Calculated properties

When t-Hf<sub>0.5</sub>Zr<sub>0.5</sub>O<sub>2</sub>:La (P42/nmc) with 6.25% La on the cation sublattice and 1.56% charge-compensating V_O on the O sublattice (in-plane lattice fixed to the polar phase's (111) plane at +3% biaxial strain, most stable orientation of this phase, one Hf<sub>15</sub>Zr<sub>15</sub>La<sub>2</sub>O<sub>63</sub> special quasirandom structure) is calculated with r²SCAN+rVV10 (remark: this method missed its lab check; the tetragonal cell is distorted, and is tetragonal only on average), the mean static permittivity (at fixed strain) is 32.8, the static permittivity normal to the film (at fixed strain, with its fourfold axis at about 55° to the film's normal) is 31.1, the lowest principal static permittivity (at fixed strain) is 24.3, the middle principal static permittivity (at fixed strain) is 32.3 and the highest principal static permittivity (at fixed strain) is 41.8.
When polar orthorhombic (Pca21) Hf<sub>0.5</sub>Zr<sub>0.5</sub>O<sub>2</sub> with Ca on 3.12% of the cation sites and compensating vacancies on 1.56% of the O sites ((111) layer biaxially strained by +1%, one Zr<sub>16</sub>Hf<sub>15</sub>CaO<sub>63</sub> quasirandom cell, no configurational averaging) is calculated with HSE06 on r²SCAN+rVV10 geometries (remark: not checked against measurements), the theoretical band gap (counting any defect levels) is 5.1 eV.
When SiMe2(NMe2)2 adsorbed on bare TiN(100) (not dissociated, surface concentration 0.86E14 cm-2) is calculated with r²SCAN+rVV10, the deformation energy of the surface is 0.16 eV, the deformation energy of the adsorbate is 0.66 eV, the interaction energy of the deformed adsorbate and surface is -2.24 eV and the nonlocal dispersion term of the adsorption energy is -0.85 eV.
We ran ωB97X-D3(BJ) on gaseous PCl3⁻ (doublet, anion of: phosphorus trichloride) and found that its shortest P-Cl distance (center to ligand) is 2.066 Å, its longest P-Cl distance (center to ligand) is 2.352 Å, its smallest Cl-P-Cl angle is 91 degrees and its largest Cl-P-Cl angle is 177 degrees.